- GeSc2Se2Te2 in I-4m2, ε_[100] = +2%, uniaxial: PET-OMAD-S (machine-learned potential) E_strain 4.004 meV per atom, uniaxial stress (tension positive) 2.413 GPa